DFT results

HSE06 on r2SCAN geometries gives an O atom (bonded to 2 In and 1 Ga; 3.01 Å from the defect) at an O vacancy holding two H (charge +2; as one H on metal and a hydroxyl; the missing O was bonded to 2 In and 2 Ga; nearest metals Ga at 2.0 Å, In at 2.3 Å, Ga at 2.3 Å, In at 3.0 Å and In at 3.3 Å) in amorphous In-Ga-O with In:Ga = 1:1 (remark: such values missed their lab check; a learned potential made the glass) a ¹⁷O C_Q of 5.11 MHz.
r²SCAN gives an O atom (bonded to 3 In and 1 Zn; 3.77 Å from the defect) at an O vacancy holding one H (charge +1; as H on metal; the missing O was bonded to 2 In and 2 Zn; nearest metals Zn at 1.9 Å, Zn at 1.9 Å, In at 2.1 Å, In at 2.5 Å and Zn at 3.7 Å) in amorphous In-Ga-Zn oxide (In:Ga:Zn = 3:1:1) (remark: not checked against measurements; a learned potential made the glass; without the cell's charged background, about 0.2 eV higher per unit of positive charge; with the core hole its sign may differ) an O 1s binding energy shift without final-state effects, relative to the O average in the defect-free film of -0.15 eV and a change in the atom's initial-state O 1s binding energy on introducing the defect of -0.12 eV.
PBEsol ΔSCF on r2SCAN+rVV10 geometries gives an I atom (bonded to Hf, and to Co and Si of the surface; one of 2 alike) of intact adsorbed HfI4 on bare CoSi2(111) slab whose topmost trilayer is Si–Co–Si (adsorption density 0.91 nm⁻²) (remark: its lab check passed, but had no case like this; at best metastable, as a reacted form is lower) a binding energy of the I 3d5/2 photoemission line (zero at the Fermi level, calibrated using one measured line) of 619.86 eV.
HSE06 ΔSCF on r2SCAN+rVV10 geometries predicts that a Ti atom (in Cl3Ti; bonded to 3 Cl, and to 3 O of the surface) of the adsorbed product of the step O-H* + TiCl4 → O-TiCl3* + HCl on hydroxylated β-Ga2O3(010) surface with 5.8 terminal and 5.8 bridging OH groups per nm² (adsorption density 0.73 nm⁻²) (remark: not checked against measurements; the product may have lower forms; less sure, as electrons probably drifted into a level that the hole pulls down; less sure for a transition metal in a compound) has a titanium 2p3/2 core-electron binding energy shift (ΔCEBE) from Ti bonded to 4 Cl in gaseous TiCl4 of -1.25 eV.